DFT results

Compound & Space group & Functional & Magnetic moment [μB/atom] \\
\hline
MgGa$_4$Al$_3$ & P4/mmm & r2SCAN meta-GGA & 0.00 \\